Calculated properties

- Au3 In8 Pd2 (#65): WC (remark: doubtful: it includes the strain energy of another functional's geometry) enthalpy of formation -0.3 eV/atom